Sr3O2(SO4) in P2_1/m was studied in DFT (r2SCAN), where its formation energy per atom equals -2.60 eV/atom.

Bi2SnO4 in P1 was studied in r2SCAN+rVV10, where its formation energy per atom equals -1.43 eV/atom.